Calculated properties

| Crystal | Case | Functional | Remark | Result |
|---|---|---|---|---|
| α-cristobalite SiO2(101) with 4.9 single silanols per nm² | reaction O-WF5* + Me2NNH2 → O-WF4(NHNMe2)* + HF (co-reactant's ligand exchange; following O-H* + WF6 → O-WF5* + HF; the grafted W is bonded to one O of the surface), 1.63 nm² cell | r²SCAN+rVV10 | - | position of the slab's highest filled level on the vacuum scale prior to the reaction step -8.51 eV; lowest unoccupied energy level of the starting slab with respect to vacuum -5.16 eV; out-of-plane dipole moment change per cell from the starting surface to the transition state (outward positive) 0.15 e Å |
| NH2/NH-terminated β-Si3N4(0001) (6.0 NH2/nm², 6.0 NH/nm²) | etch step (*N)ZrF3 + HF(g) + H2O(g) → *NH + H2O(g) + ZrF4(g) (HF breaking the last Zr-N back bond, with H2O as the proton's relay; once the site has reacted with 2 HF; Zr in place of the reacting Si atom; the site also has a dative bond to *NH2), 1.50 nm² cell | r²SCAN+rVV10 | - | vacuum-referenced highest occupied eigenvalue of the slab prior to the step -5.08 eV; pre-reaction lowest unoccupied energy level of the slab with respect to vacuum -1.19 eV; E_HOMO − E_vac of the slab (after the step, any gaseous product desorbed) -4.28 eV; slab LUMO energy vs. vacuum after reaction, with any gas-phase product removed -0.55 eV |
| otherwise H-covered Si(110) | reaction Ga(CH3)2* + H* → GaCH3* + CH4(g) (elimination from an adsorbed fragment; the group's CH3 leaves with the other site's H, and its Ga atom bonds to that site) at two bonded surface atoms (Si-Ga(CH3)2 and Si-H), 1.25 nm² cell | r²SCAN+rVV10 | its k-points omit Γ, so the gap may be too wide | position of the slab's highest filled level on the vacuum scale prior to the reaction step -5.12 eV; lowest unoccupied energy level of the starting slab with respect to vacuum -3.08 eV; energy of the slab's highest occupied state with respect to vacuum after reaction and desorption of any gaseous byproduct -4.72 eV |
| H-terminated Ge(110) (one H per surface Ge atom) | etch step (*Ge)(*GeH)2Ge(OH) + H2O(g) + NH3(g) → (*GeH)2Ge(OH)2 + *GeH + NH3(g) (H2O breaking the Ge-Ge back bond, with NH3 as the proton's relay), 1.36 nm² cell | r²SCAN+rVV10 | its k-points omit Γ, so the gap may be too wide | vacuum-referenced highest occupied eigenvalue of the slab prior to the step -5.12 eV; pre-reaction lowest unoccupied energy level of the slab with respect to vacuum -3.00 eV; E_HOMO − E_vac of the slab (after the step, any gaseous product desorbed) -5.07 eV; slab LUMO energy vs. vacuum after reaction, with any gas-phase product removed -2.93 eV |